Within r2SCAN-D4/SMD//B3LYP-D4 with no outer waters, the aqueous conversion of [WO(OH)3(H2O)2] (distorted octahedral, doublet) to [WO(OH)3(H2O)] (trigonal bipyramidal, doublet) (balanced by liquid water) (remark: not checked against measurements) is found to have a ΔG° at 25 °C of -7.8 kJ/mol.
the aqueous conversion of [Ti(SO4)(H2O)5]²⁺ (pentagonal bipyramidal, singlet, ligand bound by 2 sulfuryl O) to [Ti(HSO4)(OH)(H2O)4]²⁺ (octahedral, singlet, ligand bound by 1 sulfuryl O, protonated at sulfuryl O) (balanced by liquid water; ligand, in any protonation state: sulfate) was studied in PBE0-D3(BJ)/SMD//B3LYP-D4 with no outer waters (remark: not checked against measurements), where its ΔG° at 25 °C equals -6.8 kJ/mol.
Within PBE0-D3(BJ)/SMD//B3LYP-D4 with no outer waters, the aqueous conversion of [TiF(OH)4]⁻ (trigonal bipyramidal, singlet) to [TiOF(OH)2]⁻ (tetrahedral, singlet) (balanced by liquid water) (remark: not checked against measurements) is found to have a ΔG° at 25 °C of -15.4 kJ/mol.
the aqueous conversion of [In(C6H5N3)(H2O)5]³⁺ (octahedral, singlet, ligand bound by 1 ring N, protonated at ring N) to [In(C6H5N3)(H2O)6]³⁺ (capped trigonal prismatic, singlet, ligand bound by 1 ring N, protonated at ring N) (balanced by liquid water; ligand, in any protonation state: benzotriazole) was studied in ωB97M-V/SMD//B3LYP-D4 with 12 explicit outer waters and a learned potential's vibrations (remark: not checked against measurements; unsure by about 10 kJ/mol), where its ΔG° at 25 °C equals 29.0 kJ/mol.
the aqueous conversion of [MoCl2(OH)3(H2O)]⁻ (distorted octahedral, triplet) to [MoCl2(OH)3]⁻ (trigonal bipyramidal, triplet) (balanced by liquid water) was studied in LC-ωPBE-D3(BJ)/SMD//B3LYP-D4 with no outer waters (remark: not checked against measurements), where its ΔG° at 25 °C equals -11.9 kJ/mol.
the aqueous conversion of [Cu(CH4N2O)(H2O)2]⁺ (T-shaped, singlet, ligand bound by 1 carbonyl O) to [Cu(CH4N2O)(H2O)3]⁺ (tetrahedral, singlet, ligand bound by 1 amide N) (balanced by liquid water; ligand, in any protonation state: urea) was studied in ωB97M-V/SMD//B3LYP-D4 with 12 explicit outer waters and a learned potential's vibrations (remark: not checked against measurements; unsure by about 10 kJ/mol), where its ΔG° at 25 °C equals 16.0 kJ/mol.
Within LC-ωPBE-D3(BJ)/SMD//B3LYP-D4 with no outer waters, the aqueous conversion of [Mn(C2H4NO2)(H2O)4]⁺ (octahedral, sextet, ligand bound by 1 amine N and 1 carboxyl O) to [Mn(C2H4NO2)(H2O)5]⁺ (capped trigonal prismatic, sextet, ligand bound by 1 amine N and 1 carboxyl O) (balanced by liquid water; ligand, in any protonation state: glycinate) (remark: not checked against measurements) is found to have a ΔG° at 25 °C of 24.8 kJ/mol.
Within ωB97M-V/SMD//B3LYP-D4 with 12 explicit outer waters and a learned potential's vibrations, the aqueous conversion of [Cu(C2H4NO2)2(H2O)] (square pyramidal, doublet, ligand bound by 2 amine N and 2 carboxyl O) to [Cu(C2H4NO2)2(H2O)2] (octahedral, doublet, ligand bound by 2 amine N and 2 carboxyl O) (balanced by liquid water; ligand, in any protonation state: glycinate) (remark: not checked against measurements; unsure by about 10 kJ/mol) is found to have a ΔG° at 25 °C of 3.0 kJ/mol.
the aqueous conversion of [Cu(C2H4NO2)(H2O)4]⁺ (octahedral, doublet, ligand bound by 1 amine N and 1 carboxyl O) to [Cu(C2H4NO2)(H2O)3]⁺ (square pyramidal, doublet, ligand bound by 1 amine N and 1 carboxyl O) (balanced by liquid water; ligand, in any protonation state: glycinate) was studied in LC-ωPBE-D3(BJ)/SMD//B3LYP-D4 with no outer waters (remark: not checked against measurements), where its ΔG° at 25 °C equals -6.6 kJ/mol.
Within PBE0-D3(BJ)/SMD//B3LYP-D4 with no outer waters, the aqueous conversion of [VO(C2O4)(OH)(H2O)2] (distorted octahedral, singlet, ligand bound by 2 carboxyl O) to [VO(C2O4)(OH)(H2O)] (trigonal bipyramidal, singlet, ligand bound by 2 carboxyl O) (balanced by liquid water; ligand, in any protonation state: oxalate) (remark: not checked against measurements) is found to have a ΔG° at 25 °C of -4.4 kJ/mol.
the aqueous conversion of [Pb(OH)(H2O)4]⁺ (roughly square pyramidal, singlet) to [Pb(OH)(H2O)]⁺ (bent, singlet) (balanced by liquid water) was studied in PBE0-D3(BJ)/SMD//B3LYP-D4 with no outer waters (remark: not checked against measurements), where its ΔG° at 25 °C equals -3.6 kJ/mol.
Within PBE0-D3(BJ)/SMD//B3LYP-D4 with no outer waters, the aqueous conversion of [Fe(C2H3O2)2(H2O)4]⁺ (octahedral, sextet, ligand bound by 2 carboxyl O) to [Fe(C2H3O2)2(H2O)3]⁺ (octahedral, sextet, ligand bound by 3 carboxyl O) (balanced by liquid water; ligand, in any protonation state: acetate) (remark: not checked against measurements) is found to have a ΔG° at 25 °C of 4.2 kJ/mol.
Within ωB97M-V/SMD//B3LYP-D4 with 12 explicit outer waters and a learned potential's vibrations, the aqueous conversion of [Cd(C6H5O7)(H2O)5]⁻ (pentagonal bipyramidal, singlet, ligand bound by 1 alcohol OH and 1 carboxyl O, protonated at coordinated alcohol O) to [Cd(C6H5O7)(H2O)3]⁻ (octahedral, singlet, ligand bound by 1 alcohol OH and 2 carboxyl O, protonated at coordinated alcohol O) (balanced by liquid water; ligand, in any protonation state: citrate) (remark: not checked against measurements; unsure by about 10 kJ/mol) is found to have a ΔG° at 25 °C of 3.0 kJ/mol.
the aqueous conversion of [TiCl(OH)3(H2O)2] (distorted octahedral, singlet) to [TiCl(OH)3] (tetrahedral, singlet) (balanced by liquid water) was studied in LC-ωPBE-D3(BJ)/SMD//B3LYP-D4 with no outer waters (remark: not checked against measurements), where its ΔG° at 25 °C equals -8.2 kJ/mol.
the aqueous conversion of [Ce(HO2)3(H2O)3] (roughly tricapped trigonal prismatic, doublet, ligand bound by 3 O and 3 OH, protonated at coordinated O ×3) to [Ce(HO2)3(H2O)] (capped octahedral, doublet, ligand bound by 3 O and 3 OH, protonated at coordinated O ×3) (balanced by liquid water; ligand, in any protonation state: peroxide) was studied in ωB97M-V/SMD//B3LYP-D4 with no outer waters (remark: not checked against measurements), where its ΔG° at 25 °C equals 8.8 kJ/mol.
Within ωB97M-V/SMD//B3LYP-D4 with 12 explicit outer waters and a learned potential's vibrations, the aqueous conversion of [Mg(HO2)(OH)(H2O)4] (octahedral, singlet, ligand bound by 1 O, protonated at O) to [Mg(H2O2)(OH)2(H2O)2] (trigonal bipyramidal, singlet, ligand bound by 1 OH, protonated at O and coordinated O) (balanced by liquid water; ligand, in any protonation state: peroxide) (remark: not checked against measurements; unsure by about 10 kJ/mol) is found to have a ΔG° at 25 °C of 25.0 kJ/mol.
the aqueous conversion of [Mg(NH2OH)(OH)(H2O)4]⁺ (octahedral, singlet, ligand bound by 1 amine N, protonated at O on N) to [Mg(NH2OH)(OH)(H2O)3]⁺ (trigonal bipyramidal, singlet, ligand bound by 1 amine N, protonated at O on N) (balanced by liquid water; ligand, in any protonation state: hydroxylamine) was studied in ωB97M-V/SMD//B3LYP-D4 with no outer waters (remark: not checked against measurements), where its ΔG° at 25 °C equals 20.0 kJ/mol.
Within LC-ωPBE-D3(BJ)/SMD//B3LYP-D4 with no outer waters, the aqueous conversion of [Ti(C5H7O2)(OH)(H2O)3]²⁺ (octahedral, singlet, ligand bound by 2 carbonyl O) to [TiO(C5H8O2)(H2O)3]²⁺ (octahedral, singlet, ligand bound by 2 carbonyl O, protonated at C) (balanced by liquid water; ligand, in any protonation state: acetylacetonate) (remark: not checked against measurements) is found to have a ΔG° at 25 °C of -5.5 kJ/mol.
Within r2SCAN-D4/SMD//B3LYP-D4 with no outer waters, the aqueous conversion of [Ni(C6H4O2)(H2O)4] (octahedral, triplet, ligand bound by 2 phenolic O) to [Ni(C6H4O2)(H2O)3] (square pyramidal, triplet, ligand bound by 2 phenolic O) (balanced by liquid water; ligand, in any protonation state: catecholate) (remark: not checked against measurements; a structure keeps a stray imaginary mode) is found to have a ΔG° at 25 °C of 15.9 kJ/mol.
the aqueous conversion of [In(C6H5N3)(H2O)5]³⁺ (octahedral, singlet, ligand bound by 1 ring N, protonated at ring N) to [In(C6H5N3)(H2O)7]³⁺ (square antiprismatic, singlet, ligand bound by 1 ring N, protonated at ring N) (balanced by liquid water; ligand, in any protonation state: benzotriazole) was studied in PBE0-D3(BJ)/SMD//B3LYP-D4 with no outer waters (remark: not checked against measurements), where its ΔG° at 25 °C equals 44.6 kJ/mol.
Within ωB97M-V/SMD//B3LYP-D4 with no outer waters, the aqueous conversion of [Co(O2)(H2O)5]⁺ (octahedral, quintet, ligand bound by 1 O) to [Co(O2)(H2O)4]⁺ (trigonal bipyramidal, quintet, ligand bound by 1 O) (balanced by liquid water; ligand, in any protonation state: peroxide) (remark: not checked against measurements; a ligand is largely a radical, so the oxidation state is only formal) is found to have a ΔG° at 25 °C of 21.0 kJ/mol.
Within ωB97M-V/SMD//B3LYP-D4 with no outer waters, the aqueous conversion of [HfCl2(OH)3(H2O)]⁻ (octahedral, singlet) to [HfCl2(OH)3(H2O)2]⁻ (pentagonal bipyramidal, singlet) (balanced by liquid water) (remark: not checked against measurements) is found to have a ΔG° at 25 °C of 33.4 kJ/mol.
Within PBE0-D3(BJ)/SMD//B3LYP-D4 with no outer waters, the aqueous conversion of [TeO2(OH)]⁻ (trigonal pyramidal, singlet) to [Te(OH)5]⁻ (square pyramidal, singlet) (balanced by liquid water) (remark: not checked against measurements) is found to have a ΔG° at 25 °C of 40.7 kJ/mol.
Within ωB97M-V/SMD//B3LYP-D4 with no outer waters, the aqueous conversion of [Co(C2H3O2)(H2O)5]²⁺ (octahedral, singlet, ligand bound by 1 carboxyl O) to [Co(C2H4O2)(OH)(H2O)4]²⁺ (octahedral, quintet, ligand bound by 1 carboxyl O, protonated at carboxyl O) (balanced by liquid water; ligand, in any protonation state: acetate) (remark: not checked against measurements) is found to have a ΔG° at 25 °C of 38.4 kJ/mol.